First-principles data

Nb4N5 (space group I4/m)
functional: r²SCAN
elongation of the equilibrium crystal habit: 1
Wulff shape flatness: 1.04
Wulff area ratio A$_{hkl}$/A$_{total}$ for the dominant form: 61 %
average surface energy γ$_{avg}$ of the Wulff particle: 1.41 J/m2
formation energy ΔE$_{f}$ for a 5 nm crystallite: -1.089 eV/atom
equilibrium morphology sphericity: 0.83

In12(NF6)(PF6)11 (space group P-3m1)
functional: HSE06
computed band gap E$_{g}$: 1.84 eV

monoclinic ordered ZnSnSb$_{1.5}$P$_{0.5}$ (space group No. 5), O interstitial defect
functional: r2SCAN+rVV10
O binding energy (one added atom): 1.81 eV
change in cell volume induced by one extra oxygen atom: 17.1 Å^3
change in the cell's net magnetic moment due to a single oxygen interstitial: 0.00 μ_B

orthorhombic Ac$_{4}$GeTe$_{3}$ (space group No. 65), face: (0 1 0)
functional: PBEsol
(010) surface energy (lowest-energy termination): 0.40 J/m2
work function Φ of the (010) surface (lowest-energy termination): 2.78 eV